Q: What does r2SCAN give for Ga diffusion via vacancies in Ni3Si (trinickel silicide) in No. 221 (substituting for Ni, as a complex with a vacant Ni site) (remark: not checked against measurements)?
A: The impurity–vacancy binding energy (positive if attractive) is 0.22 eV.

Q: What does r2SCAN give for Ca diffusion via vacancies in Ru2Al3 in No. 139 (substituting for Ru, as a complex with a vacant Ru site) (remark: not checked against measurements)?
A: The impurity–vacancy binding energy (positive if attractive) is 1.44 eV.